DFT results

aqueous species Si(C3H2O4)(OH)3⁻, trigonal bipyramidal, singlet, ligand bound by 2 carboxyl O; ligand, in any protonation state: malonate; ωB97M-V/SMD//B3LYP-D4 with no outer waters; intrinsic atomic orbital partial charge on silicon 1.88 e; intrinsic atomic orbital charge on the malonate ligand -1.29 e; ⟨q_IAO⟩ of the OH ligands -0.53 e; net atomic charge of the most positive H from IAO population analysis 0.408 e
aqueous [SiF4(OH)2]²⁻, octahedral, singlet; ωB97M-V/SMD//B3LYP-D4 with no outer waters; intrinsic atomic orbital partial charge on silicon 1.94 e; IAO atomic charge averaged over the F ligands -0.68 e; ⟨q_IAO⟩ of the OH ligands -0.62 e; net atomic charge of the most positive H from IAO population analysis 0.375 e